Simulation summary

With detailed balance with unit sticking on rev-vdW-DF2, we obtain for MoO₂Br₂ on the Mo/Si-terminated (110) surface of tetragonal MoSi₂ (remark: this method missed its lab check on binding energies) a log10 k_des (s⁻¹) at 200 °C of -22.9, a log10 k_des (s⁻¹) at 300 °C of -15.7 and a log10 k_des (s⁻¹) at 400 °C of -10.7.

Calculations on the band of the Si-H stretch of SiH bonded to Ge and two Si (one mode per cell) beside the reacting site before the step SiH2Cl2(g) → SiH2Cl* + Cl* (at two bonded surface atoms (bare Ge and bare Ge)) on otherwise H-passivated (110) surface of Si (1.3 nm² cell) with rev-vdW-DF2 yield a harmonic normal-mode frequency of 2048 cm-1.

With ωB97M-V/SMD//B3LYP-D4, we obtain for the first intermediate in the aqueous cleavage of the Ge-O bond of Ge(OH)F2-OSiH3 (a cluster model of SiGe's oxide) by H2O2 (keeping its O-O bond) (3 further explicit waters, etchant at 1 mol/L, associative path; at this point: adduct) a Wiberg index of the scissile Ge–O bond to the leaving group of 0.70, an intrinsic atomic orbital (IAO) charge on the Ge center of 1.84 e and an IAO partial charge of the leaving oxygen atom of -0.96 e.

With r²SCAN+rVV10, we obtain for Zn-site Ta in ordered Mg₀.₅Zn₀.₅Se in No. 115 (an ordered alloy) a nearest-neighbour Ta–Se distance, charge state +1 of 2.55 angstrom, a tantalum displacement from the lattice site in the +1 charge state of 0.01 angstrom, a nearest-neighbour Ta–Se distance, charge state 0 of 2.51 angstrom, a tantalum displacement from the lattice site in the 0 charge state of 0.40 angstrom, a nearest-neighbour Ta–Se distance, charge state -1 of 2.58 angstrom and a tantalum displacement from the lattice site in the -1 charge state of 0.44 angstrom.

Calculations on the reaction Rh(hfac)(CO)2* → Rh(CO)2* + hfac* on Rh(111) precovered with 23.5 B per nm² (1.57 nm² cell, hfac: hexafluoroacetylacetonate) with harmonic transition-state theory on rev-vdW-DF2 (remark: this method missed its lab check on clean surfaces' barriers; the surface itself rearranges; the layer has a lower arrangement that the search missed; the saddle has no imaginary mode on a rigid slab; the search may have missed a lower arrangement of the layer; DFT didn't follow the whole path; an earlier saddle may be higher; may be too fast, as any rise to the separated fragments isn't counted) yield a log10 of the forward rate coefficient in s⁻¹ at 200 °C of 8.6, a log10 of the forward rate coefficient in s⁻¹ at 300 °C of 9.2 and a log10 of the forward rate coefficient in s⁻¹ at 400 °C of 9.6.

With rev-vdW-DF2, we obtain for *SiH₂ → *SiH + *H over Pt(111) (remark: this method missed its lab check; the saddle is mainly another motion than the bond's breaking) an activation barrier relative to the adsorbed reactant of 0.01 eV.

With rev-vdW-DF2, we obtain for the Re_n cluster (n = 5) on silylated α-cristobalite SiO₂(101) (OSiMe3 coverage 2.4 nm⁻², OH coverage 2.4 nm⁻²) (lowest form found, unreacted with the surface) (remark: the same calculation in r2SCAN+rVV10 missed its lab check; may include a change of the surface itself; an atom lies within the surface; rests on an intact structure that is metastable against reacting with the surface) a formation energy per atom relative to the bulk metal of 3.90 eV and an energy released per atom on forming the adsorbed cluster from free gas-phase atoms (positive if exothermic) of 4.18 eV.

With r²SCAN+rVV10, we obtain for a free-standing (100) film of 6 cation layers cut from cubic (fluorite, Fm-3m) CeO2 (with 1 × (O replaced by 2 Cl) on each face per 29 Å² cell) (remark: not checked against measurements; the k-mesh can miss a band edge) an electron affinity from the bulk CBM, averaged over both surfaces of 6.84 eV.

Calculations on randomly distributed Cu_Al substitutional defects in Al in No. 225 (25.0 per 100 lattice sites, atoms at rest, averaged over directions) with LDA + Kubo-Greenwood on PBEsol geometries yield a ρ_0 of 13.5 μΩ-cm and a residual resistivity per unit defect concentration of 0.54 μΩ cm per % of sites.

With rev-vdW-DF2, we obtain for the band of the antisymmetric Si-C stretch of CH3 bonded to Si (mixed with the rock of CH3 bonded to Si; one mode per cell) at the reacting site after the step SiMe3* → SiMe2* + Me* (earlier: SiMe3(NMe2) dissociates at its bond to NMe2) on clean (111) surface of iridium (1.0 nm² cell) (remark: not checked against measurements; the product may have lower forms) an IR intensity per cell with the field normal to the surface of 0.4 km/mol.

With PBEsol on HSE06 geometries, we obtain for the complex formed by Ga-site Si and Ga-site Ca in β-Ga₂O₃ (charge +1, spin 1/2, on the Ga site with 4 O at a mean 1.84 Å and the Ga site with 6 O at a mean 2.00 Å, about C1 symmetry, nucleus: Ga with 4 O at 1.81 to 1.91 Å, 1.91 Å from the atom with the most spin) a ⁶⁹Ga quadrupolar coupling constant C_Q of 29.3 MHz and a net spin within the atom's Voronoi cell of -0.004 electrons.

With r²SCAN, we obtain for Mo₃Al in No. 223 (Cr3Si-type structure, in tension along [100], other stresses relaxed) a lateral strain ε_lat normal to the plane containing the load axis and [010] at 15% longitudinal tensile strain of -2.5 % and a lateral strain ε_lat normal to the plane containing the load axis and [010] at 17.5% longitudinal tensile strain of -2.9 %.

Calculations on a cluster of 5 antimony atoms on an octahedrally coordinated (1T) HfS₂ monolayer (lowest form found, unreacted with the surface) with rev-vdW-DF2 (remark: the same calculation in r2SCAN+rVV10 missed its lab check) yield a binding energy per atom relative to isolated adatoms (positive = bound) of 1.75 eV, a single-atom removal energy, referenced to an isolated adatom on the surface of 1.65 eV, an energy released per atom on forming the adsorbed cluster from free gas-phase atoms (positive if exothermic) of 2.53 eV and an energy required to break up into separate 3- and 2-atom clusters on the surface of 2.01 eV.

Calculations on an O atom (in ClMoO2; bonded to Mo, and to 2 Cu of the surface) of the adsorbed product of the step MoO2Cl2 → MoO2Cl* + Cl* on clean (110) surface of copper (coverage 0.93 per nm²) with r²SCAN on r²SCAN+rVV10 geometries (remark: not fully relaxed in its magnetic state; the product may have lower forms) yield a ground-state q_Bader(O) of -1.00 e, a Bader atomic charge q(O) in the core-hole final state, hole charge counted of -0.71 e and an increase in the adsorbate's Bader electron population with the core hole (an overestimate of the charge transfer) of 0.83.

Calculations on a Ga atom (neighbours O at 1.87, 1.88, 1.92, 1.97 and 2.06 Å; nearest metal Ga at 2.87 Å; 2.35 Å from the defect) at interstitial H (charge +1; as a hydroxyl; nearest metals Ga at 2.3 Å, Ga at 2.4 Å, In at 2.8 Å, Ga at 3.0 Å and Ga at 3.0 Å) in a-In-Ga-O (cation ratio In:Ga = 1:2) with HSE06 ΔSCF on r²SCAN geometries (remark: not checked against measurements; a learned potential made the glass; without the cell's charged background, about 0.2 eV higher per unit of positive charge) yield a core-electron binding energy shift ΔCEBE of Ga 2p from the Ga mean in the defect-free film of 0.32 eV.

Calculations on an O atom (bonded to 2 In and 1 Zn; to 3 In and 1 Zn without the defect; 2.49 Å from the defect) at an O vacancy (charge +2; the missing O was bonded to 1 In, 2 Ga and 1 Zn; nearest metals In at 2.2 Å, Ga at 2.3 Å, Ga at 2.3 Å, Zn at 2.4 Å and Ga at 3.2 Å) in amorphous InGaZnO_x (In/Ga/Zn molar ratio 1/2/1) with HSE06 on r²SCAN geometries (remark: such values missed their lab check; a learned potential made the glass; includes a lasting rearrangement of the glass) yield a NQCC C_Q for ¹⁷O of 4.44 MHz.

Calculations on an O atom (bonded to 4 Hf at 2.20 to 2.46 Å; 1.3 Å from the defect's centre; 3.0 Å into the amorphous HfO2 from the interface) at an O vacancy (charge +2; 3.7 Å into the amorphous HfO2 from the interface) in a stack of amorphous HfO2 on amorphous InGaZnO4 with PBEsol ΔSCF on HSE06 geometries (remark: atoms' shifts narrowly missed their lab check; one small model of the interface; includes a wider rearrangement of the stack) yield an O 1s CLS vs. the same atom with the defect absent of 0.53 eV, an initial-state part of the defect-induced O 1s BE shift (same atom, with vs. without the defect) of 0.60 eV and a final-state contribution to the O 1s core-level shift relative to the same atom without the defect of -0.07 eV.

With r²SCAN, we obtain for tin on the gallium sublattice at the As-core 30° Shockley partial dislocation in GaAs in No. 216 (Burgers vector 1/6⟨112⟩, line along ⟨110⟩, glide plane (111), core structure: glide set, with its core atoms paired along the line, one defect per 16.0 Å of line) (remark: this method missed its lab check in Si; the core shifts or is rebuilt, so it depends on the defects' spacing; includes the potential of a charged line, which depends on the cell) a dislocation binding energy for a Fermi level 0.1 eV above the valence band maximum, positive if attractive of -0.01 eV and a dislocation binding energy for a Fermi level 0.65 eV above the valence band maximum, positive if attractive of 0.49 eV.

With r²SCAN+rVV10, we obtain for individual Y atom on a free-standing 1H-WS₂ monolayer in which O occupies one S site of the upper S plane (remark: not checked against measurements) a top-to-bottom penetration barrier (E_b) from the as-landed adsorbed state of 6.16 eV and an energy barrier for penetration through the sheet from below, measured from the landing site of 4.91 eV.

With r²SCAN+rVV10//rev-vdW-DF2, we obtain for the reaction Si₃H₈* → SiH₃SiH₂SiH₂* + H* on Si-terminated CoSi₂(111) precovered with 6.3 CH₂CHCH₂ per nm² (1.12 nm² cell) (remark: not checked against measurements; the surface itself rearranges; the layer rearranges into a higher form than its reference, and a lower one may exist; an adsorbed state may be short-lived; the search may have missed a lower arrangement of the layer) a reaction energy at infinite separation of the adsorbed species of 0.85 eV.

With PBEsol on rescaled r²SCAN geometries, we obtain for decohesion at a (0001) layer of germanium atoms substituting for ruthenium in Ru in No. 194 (3.95 Ge per nm² or 1 per 4 primitive cells of the plane, neutral cell, cut between atomic planes 2.13 Å apart) (remark: the same calculation in r2SCAN missed its lab check; may be of another magnetic state) an E_seg per Ge atom (bulk → relaxed cleavage surface, negative values weaken cohesion) of -1.57 eV and a relative change in relaxed W_sep vs. the pure crystal of -16.4 %.

With transition-state theory with Eckart tunneling on PW6B95-D3(BJ)//ωB97X-D3(BJ), we obtain for the gas-phase ligand exchange Ni(acac)2 + SiCl4 → Ni(acac)Cl + SiCl3OC(CH3)(CHC(CH3)(O)) (acac: acetylacetonate) (remark: not checked against measurements; a ground state's spin is unsure; overstated, as the saddle lies below the reactants) a common logarithm of the high-pressure limiting rate coefficient in cm³ molecule⁻¹ s⁻¹ at 100 °C of -17.1, a common logarithm of the high-pressure limiting rate coefficient in cm³ molecule⁻¹ s⁻¹ at 200 °C of -16.8, a common logarithm of the high-pressure limiting rate coefficient in cm³ molecule⁻¹ s⁻¹ at 300 °C of -16.7 and a common logarithm of the high-pressure limiting rate coefficient in cm³ molecule⁻¹ s⁻¹ at 400 °C of -16.5.

Calculations on an extra Ir atom in amorphous Y2O3 (Fermi level at mid-gap) with PBEsol on r²SCAN geometries (remark: not checked against measurements; a learned potential made the glass) yield a most stable charge state of 1 e.

With HISS, we obtain for Cr on Ti's site in tetragonal SrTiO3 in I4/mcm (net spin 1 μB at charge +1 and 2 μB at charge 0) (remark: depends on the cell's size; may include a distortion of the host itself; this method missed its lab check) a (1+/0) CTL above the VBM of 0.88 eV and a (1+/0) CTL below the CBM of 3.18 eV.